formula & symmetry & case & functional & remark & result \\
\hline
CoC₂PO₄NH₆ & No. 2 & - & r2SCAN+rVV10 & - & bulk modulus B 34 GPa \\
Ge₂PtSm₂ & No. 12 & - & PBEsol+DMFT at 600 K with a fixed double counting, paramagnetic & 4f levels left out; 4f moments left out & energy gap from paramagnetic DMFT 0.0 eV; DMFT mass enhancement 1.01; DMFT Sommerfeld coefficient per mole of formula units 8.6 mJ/(mol K²); instantaneous local moment from dynamical mean-field theory 0.948 μ_B; long-time μ_loc (DMFT) 0.04 μ_B \\
Fe₅Hf₆Tc(001) & No. 71 & NSP calculation & r2SCAN & - & E_surf 2.7 J m⁻² \\
ordered Hg₀.₇₅Zn₀.₂₅S & No. 215 & - & evGW0 & - & computed energy gap 1.0 eV \\
HfMo₂Nb₆(223) & No. 12 & - & r2SCAN & - & E_surf 2.6 J m⁻² \\
Ba₃O₉Sc₄ & No. 166 & - & HSE06 & - & computed minimum direct energy gap 5.27 eV \\
Rh₂Si₂Y & No. 139 & - & r2SCAN & - & cell volume per atom 16 A^3/atom \\
BaS₃Te(011) & No. 62 & - & r2SCAN+rVV10 & - & E_vac − E_VBM 5.0 eV \\
MgSb₂Se₄ & No. 36 & - & r2SCAN+rVV10 & - & formation energy from the elements -0.6 eV atom⁻¹ \\
C₂Cd₃F₅LaN₄ & No. 8 & - & HSE06 & - & computed minimum direct energy gap 3.56 eV; density 5.43 g/cm^3; formation energy with respect to competing phases 168 meV/atom \\
hexagonal Mg₂Ni(101̄2) & - & NSP calculation & r2SCAN & - & E_surf 1.2 J m⁻² \\
Nb₅S₈ & No. 149 & - & r2SCAN+rVV10 & - & computed energy gap 0.0 eV \\
SnTi₄ & No. 74 & - & r2SCAN & - & bulk modulus B 106 GPa \\
Al₂SSe₂ & No. 9 & - & AFQMC on the volume (with the RPA's size correction) & - & volume from auxiliary-field quantum Monte Carlo 23.74 A^3/atom; auxiliary-field quantum Monte Carlo correction to the volume -2.7 %; B0 (AFQMC) 35.8 GPa \\
ordered Mg₀.₂₅Cd₀.₂₅Zn₀.₅Te & No. 121 & - & the RPA on the volume (on r2SCAN's orbitals) & - & V_RPA 31.13 A^3/atom \\
ordered Rb₀.₅K₀.₅S & No. 189 & - & r2SCAN+rVV10 & - & computed energy gap 1.8 eV \\
BiEuO₆Sr₂ & No. 14 & - & r2SCAN & - & density 6.90 g/cm^3; formation energy with respect to competing phases -32 meV/atom; cohesive energy of the solid 4.98 eV atom⁻¹ \\
Mn3Al2Ge & Cmmm & (010) surface & r2SCAN & - & E_surf 1.2 J m⁻² \\
AgAsIn₂Te₂ & No. 119 & - & HSE06 & - & computed minimum direct energy gap 0.52 eV \\
sulvanite-type Cu₃Te₄V & - & - & r2SCAN+rVV10 & - & bulk modulus B 37 GPa \\
AsNiTa & No. 62 & - & r2SCAN+rVV10 & - & total magnetic moment per atom 0.0 μB/atom \\
Li₃Sb₄V₂ & No. 194 & - & PBEsol+DMFT at 600 K with a fixed double counting, paramagnetic & - & energy gap from paramagnetic DMFT 0.0 eV; DMFT mass enhancement 2.25; DMFT Sommerfeld coefficient per mole of formula units 31.4 mJ/(mol K²); instantaneous local moment from dynamical mean-field theory 2.369 μ_B; long-time μ_loc (DMFT) 1.42 μ_B \\
GeMnNa₂S₄(100) & No. 82 & - & r2SCAN & - & E_surf 0.5 J m⁻² \\
Na4Sr2SiP4 & Cc & - & r2SCAN & - & bulk modulus B 36 GPa \\